surface reaction MoO2Br2(ads) + Al(ads) → MoO2Br(ads) + AlBr(ads) on Mo(321) by harmonic transition-state theory on RPBE//rev-vdW-DF2 (remark: the barrier may be too low, as DFT didn't follow the whole path) → log10 of the forward rate coefficient in s⁻¹ per surface site at 200 °C, for unit coverages of the reactants 6.8, log10 of the forward rate coefficient in s⁻¹ per surface site at 300 °C, for unit coverages of the reactants 7.9, log10 of the forward rate coefficient in s⁻¹ per surface site at 400 °C, for unit coverages of the reactants 8.6, log10 of the reverse reaction rate per site in s⁻¹ at unit coverages and 300 °C 5.7